tetragonal calcium diazenide (CaN₂) (I4/mmm, No. 139) was studied in r²SCAN, where its formation energy equals -0.6 eV/atom. Within GGA-PBEsol, cubic Fe₃Sn (Pm-3m, No. 221) is found to have a phonon-limited electrical resistivity at room temperature in the lowest-resistivity direction of 33.07 micro-ohm cm, an average phonon-limited current spin polarization of 50 %, a magnitude of the mean phonon-limited current spin polarization of 50 % and a maximum spin polarization of the phonon-limited current over all directions of 50 %. hexagonal SrZnSi (P6₃/mmc, No. 194) was studied in r²SCAN, where its ρph(300 K) along the best-conducting direction (r2SCAN) equals 56.28 micro-ohm cm, its resistivity anisotropy ρ_max/ρ_min (r2SCAN) equals 4.26, its phonon-limited resistivity at 77 K from the Ziman formula (r2SCAN) equals 10.56 micro-ohm cm, its r2SCAN relative temperature coefficient of the electron-phonon resistivity, d(ln ρ)/dT, at room temperature equals 0.371 % per K, its Drude momentum relaxation time at room temperature calculated with r²SCAN equals 21.3 fs and its ħω_p (r²SCAN) equals 1.74 eV. orthorhombic Au₄PbSb₃ (Imm2, No. 44) was studied in anisotropic Eliashberg theory in PBEsol, where its anisotropic Eliashberg Tc equals 0.9 K. Within Boltzmann equation in r2SCAN+rVV10, hexagonal Ca₃As₂P (P-62m, No. 189) is found to have a r2SCAN BTE lattice thermal conductivity at room temperature, averaged over x, y and z of 4.74 W/m·K. Within r²SCAN, inverse perovskite Sc₃AlN is found to have a cell volume per atom of 17 Å³ per atom. Within r2SCAN+rVV10, Cs3BN2 (C2/c) is found to have a mass density of 4.90 g/cm^3, an energy above the convex hull of competing phases of 11 meV per atom and an energy of cohesion of 3.61 eV/atom. LiYMgAs2 (P3m1) was studied in HSE, where its high-frequency dielectric constant equals 9.29, its minimum optical phonon frequency at q = 0 equals 114 1/cm and its max. Gamma-point phonon frequency (incl. LO/TO splitting) equals 368 1/cm. Within r2SCAN+rVV10, hexagonal Na₃Ba₃Bi₂Sb (P-62m, No. 189) is found to have a formation energy of -1.0 eV/atom. perovskite CaZrS3 (Pnma) was studied in r2SCAN+rVV10, where its magnetic moment per atom equals 0.0 Bohr magnetons per atom. orthorhombic LiBiNb₂O₇ (Aem2, No. 39) was studied in HSE, where its high-frequency dielectric constant equals 4.23, its minimum optical phonon frequency at q = 0 equals 54 1/cm and its max. Gamma-point phonon frequency (incl. LO/TO splitting) equals 983 1/cm. Within r2SCAN linear response, chalcopyrite AgFeSe₂ (transition: Néel) is found to have a T_N^MFA (linear response) of 1165 K, a Curie-Weiss temperature from linear response of -1162 K, a spin-wave bandwidth (linear response) of 148 meV and a magnon velocity from linear response of 61.9 km/s.